Simulation summary

We ran r²SCAN on Ho6Zn23 (space group No. 225) and found that its highest phonon frequency is 234 cm-1, its mean phonon frequency is 132 cm-1, its Debye temperature of the mean phonon frequency is 252 K, its widest phonon gap is 0 cm-1, its zero point energy is 24.5 meV/atom and its isochoric specific heat at 298 K is 0.280 J/(g K). When γ-sodium metaaluminate is calculated with r²SCAN (remark: signs depend on the cell's orientation), the electrons' part of the Pockels coefficient (r41) is 0.00 pm/V. When KYGeS4 (space group P21) is calculated with r2SCAN+rVV10 (remark: without LO-TO splitting), the top optical phonon is 427 cm⁻¹. When Fe3Ge2 (space group No. 166) is calculated with r²SCAN, the highest phonon frequency is 316 cm-1, the mean phonon frequency is 197 cm-1, the Debye temperature of the mean phonon frequency is 378 K, the widest phonon gap is 0 cm-1, the zero point energy is 36.7 meV/atom and the isochoric specific heat at 298 K is 0.367 J/(g K).